DFT results

Calculations on the N interstitial in Ta2AlC (tantalum aluminum carbide) (P63/mmc, No. 194) (under 1 bar each of NH3 and H2, if no compound forms) with RPBE on rescaled r²SCAN geometries (remark: not checked against measurements; beyond the dilute limit, so only a formal value) yield a log10 of the solubility in N atoms per host atom (100 °C) of 6.2, a log10 of the solubility in N atoms per host atom (400 °C) of 3.7 and a log10 of the solubility in N atoms per host atom (800 °C) of 2.7. With r2SCAN meta-GGA, we obtain for the N interstitial in MoP (molybdenum phosphide) (P-6m2, No. 187) (under 1 bar of N2, if no compound forms) (remark: not checked against measurements) a log10 of the solubility in N atoms per host atom (100 °C) of -38.7, a log10 of the solubility in N atoms per host atom (400 °C) of -23.6 and a log10 of the solubility in N atoms per host atom (800 °C) of -16.5. With RPBE on rescaled r²SCAN geometries, we obtain for the N interstitial in Au (Fm-3m, No. 225) (under 1 bar each of NH3 and H2, if no compound forms) (remark: the same calculation in r2SCAN missed its lab check on heats of solution) a log10 of the solubility in N atoms per host atom (100 °C) of -60.0, a log10 of the solubility in N atoms per host atom (400 °C) of -32.6 and a log10 of the solubility in N atoms per host atom (800 °C) of -19.6. Calculations on the N–vacancy complex in Os (P63/mmc, No. 194) (vacancies in equilibrium, under 1 bar of N2, if no compound forms) with r2SCAN meta-GGA (remark: not checked against measurements) yield a log10 of the solubility in N atoms per host atom (100 °C) of -63.8, a log10 of the solubility in N atoms per host atom (400 °C) of -37.2 and a log10 of the solubility in N atoms per host atom (800 °C) of -24.8. Calculations on the N interstitial in WC (tungsten carbide) (P-6m2, No. 187) (N takes a site of C and pushes that atom out, under 1 bar each of NH3 and H2, if no compound forms) with RPBE on rescaled r²SCAN geometries (remark: not checked against measurements) yield a log10 of the solubility in N atoms per host atom (100 °C) of -62.6, a log10 of the solubility in N atoms per host atom (400 °C) of -34.3 and a log10 of the solubility in N atoms per host atom (800 °C) of -21.1.